First-principles data

We ran r²SCAN on Sc4CoPdCu2 (space group R-3m, no. 166) and found that its Vzz(Co) is 1.15 ×10²¹ V/m², its quadrupole asymmetry parameter for cobalt is 0.00, its absolute value of the nuclear quadrupole coupling constant of cobalt is 11.6 MHz, its maximum cobalt nuclear quadrupole resonance (NQR) frequency is 2.50 MHz, its Vzz(Pd) is -1.00 ×10²¹ V/m² and its quadrupole asymmetry parameter for palladium is 0.00.